Calculated properties

* β-silicon carbide, interstitial Fe atom, N_defect = 1e20 cm^-3, charge state +2, free-carrier scattering omitted: HSE06 (partly with r2SCAN force constants) + T-matrix and Boltzmann transport (remark: the same calculation in r2SCAN missed its lab check on dopants that give free carriers; the defect's scattering is probably a little low; may not be converged in the phonon mesh) lattice thermal conductivity at 300 K (free paths limited by boundaries to 20 nm) 29.9 W/(m K), lattice thermal conductivity at 300 K (free paths limited by boundaries to 100 nm) 68.1 W/(m K), lattice thermal conductivity at 300 K (free paths limited by boundaries to 1000 nm) 129 W/(m K)